Simulation summary

HSE06 + SOC predicts that CaBi3O6 (space group #148) has an intrinsic Seebeck coefficient at 300 K of 8 μV/K, an intrinsic Seebeck coefficient at 600 K of 15 μV/K and an intrinsic Seebeck coefficient at 900 K of 18 μV/K.
r2SCAN+rVV10 predicts that Ag2CdSiTe3S (space group #8) (evaluated at temperature T = 300 K) has a grain-interior phonon thermal conductivity parallel to a at 100 nm grain size of 0.47 W m⁻¹ K⁻¹, a κL along b in a single 100 nm grain of 0.46 W m⁻¹ K⁻¹ and a κL along c in a single 100 nm grain of 0.43 W m⁻¹ K⁻¹.
r2SCAN gives Li3PS4 (space group #31) a static k value of 6.
HSE06 gives ZnCrO4 (space group #63) an optical permittivity ε_opt of 4.02, a refractive index (RI) of 2.01, a double refraction of 0.167, a normal-incidence reflectivity from ε∞ of 0.112 and an electronic dipole polarizability of 8.57 Å³ per formula unit.
r2SCAN+rVV10 gives ordered WSe1.5S0.5 (space group #187) an a-axis thermal pressure coefficient at 300 K of 1.7 MPa/K, a ∂Pb/∂T at constant strain at 300 K of 1.7 MPa/K and a thermal pressure slope ∂Pth/∂T along c at 300 K of 0.59 MPa/K.
r2SCAN gives ordered GaAs0.75P0.25 (space group #215) a binding energy Eb of the Frohlich hole polaron of 6 meV and a large-polaron binding energy for electrons of 3 meV.
r2SCAN+U predicts that Bi12VO20 (space group #197) has an average vibrational frequency of the bismuth atoms of 101 cm⁻¹, an average vibrational frequency of the vanadium atoms of 391 cm⁻¹ and an average vibrational frequency of the oxygen atoms of 354 cm⁻¹.
r2SCAN+U gives MgFeSiO4 (space group #62) an RMS atomic displacement (Mg, a axis, 298 K) of 0.087 Å, an rms displacement of Mg along the b axis at 298 K of 0.070 Å, a u_rms of Mg along c at 298 K of 0.069 Å, an RMS atomic displacement (Fe, a axis, 298 K) of 0.069 Å, an rms displacement of Fe along the b axis at 298 K of 0.072 Å and a u_rms of Fe along c at 298 K of 0.076 Å.
r2SCAN gives Ta2Ir2GaSb (space group #122) (evaluated at temperature T = 300 K) a force from third-order IFCs as % of that from second-order IFCs at classical thermal displacements of 12, a 4ph percentage of the scattering rate of heat-carrying modes of 4 and a percentage of lattice thermal conductivity from wave-like tunnelling of 1.
HSE06 predicts that InTiNbO6 (space group #163) has an optical permittivity ε_opt of 4.88, a refractive index (RI) of 2.21, a double refraction of 0.286, a normal-incidence reflectivity from ε∞ of 0.142 and an electronic dipole polarizability of 14.1 Å³ per formula unit.
r2SCAN predicts that MgGaO(BO3) (space group Pnma) has an rms vibrational amplitude of magnesium along a single axis at T = 298 K of 0.071 Å, an rms vibrational amplitude of gallium along a single axis at T = 298 K of 0.063 Å, an rms vibrational amplitude of boron along a single axis at T = 298 K of 0.065 Å and an rms vibrational amplitude of oxygen along a single axis at T = 298 K of 0.071 Å.
r2SCAN+rVV10 gives BaAgScTe3 (space group #11) (evaluated at temperature T = 300 K) a force from third-order IFCs as % of that from second-order IFCs at classical thermal displacements of 22, a 4ph percentage of the scattering rate of heat-carrying modes of 9 and a percentage of lattice thermal conductivity from wave-like tunnelling of 10.